Nb6MoPt [Pm-3] was studied in r2SCAN, where its ωp equals 4.22 eV, its √⟨v_F²⟩ equals 3.47 ×10⁵ m/s and its λ × ρ0 equals 10.2 ×10⁻¹⁶ Ω m².
Mn4Fe2Ga3 [P-3m1] was studied in r2SCAN, where its magnetic polarization J equals 1.80 T and its spin polarisation at the Fermi level equals -35 %.
Within r2SCAN, PrFeSi [P4/nmm] is found to have a first-neighbor distance r(Fe–Si) of 2.42 Å and a first-neighbor distance r(Pr–Fe) of 3.06 Å.
Within r2SCAN, Sn5Ru3Sc2 [I-43m] is found to have a CIE 1976 lightness of 77, a color coordinate a* of -5, a b* value of 1 and a chroma C* of 5.
Within r2SCAN, Ir2MgGe [P4/mmm] is found to have an average atomic basin volume of magnesium from Bader analysis of 4.5 Å3, an average atomic basin volume of iridium from Bader analysis of 19.9 Å3 and an average atomic basin volume of germanium from Bader analysis of 12.2 Å3.
GaZn2NaSe4 [I-42m] was studied in r²SCAN+rVV10, where its splitting of the top two valence bands equals 0.05 eV.
Ga3Pt4La2P [P-4m2] was studied in r2SCAN, where its maximum ρλ over the transport axes equals 83.2 ×10⁻¹⁶ Ω m².
hexagonal LaBr3 was studied in r²SCAN+rVV10, where its C11 equals 45.6 GPa, its C12 equals 18.0 GPa, its C13 equals 31.3 GPa, its C33 equals 61.5 GPa and its C44 equals 26.4 GPa.
Within r²SCAN+rVV10, SrPtBr6 [C2/c] is found to have a volume of 29.3 A^3/atom.
Hf3Fe2Ir [P4/mmm] was studied in r2SCAN, where its N_5d(EF) of Hf in states/(eV·Hf atom) equals 0.28, its N_3d(EF) of Fe in states/(eV·Fe atom) equals 0.42 and its N_5d(EF) of Ir in states/(eV·Ir atom) equals 0.27.
Within r2SCAN, BiGaSc2 [Cmcm] is found to have a real part of the dielectric function at 633 nm of 5.0 and an imaginary part of the dielectric constant at a wavelength of 633 nm of 20.
AuLa2O2 [I4/mmm] was studied in r2SCAN, where its wavelength of the dip in R(λ) equals 710 nm and its R at the reflectance dip equals 7 %.
Ni11Hf9 [I4/m] was studied in r2SCAN (remark: elastically unstable), where its C11 equals 216 GPa, its C12 equals 147 GPa, its C13 equals 125 GPa, its C33 equals 241 GPa, its C44 equals 30.0 GPa and its C66 equals 16.6 GPa.
Within r2SCAN, Pd3TiSr2As4 [P-4m2] is found to have a largest sphere-integrated spin magnetic moment of 0.31 μB.
Within r2SCAN, Ag2SrTeO6 [P2_1/c] is found to have a VB1–VB2 splitting in the spin channel of the VBM of 0.00 eV.
Within r²SCAN+U, LiYbFeF6 [P-1] is found to have a calculated Eg^dir of 0.07 eV.